DFT results

GaP in F-43m, recoiling P atom, bonded to 4 Ga, 144-atom cell at 0 K, kicked along [1 0.08 0.09], 55° from pointing at a bonded neighbour, on a line that passes 1.4 Å from the Ga atom 4.3 Å ahead / r2SCAN molecular dynamics (remark: not checked against measurements; from the kinematics of one head-on collision with a free atom) / minimum Xe ion energy to give the threshold recoil (for any lasting damage) 24.3 eV / minimum electron energy to give the threshold recoil (for any lasting damage) 180 keV